optB86b-vdW gives Zn2Ni3CoSc6 in I4mm, tetragonal (+0.8% biaxial strain in the (001) plane) a DOS within ~0.4 eV of E_F of 0.722 states/eV per atom.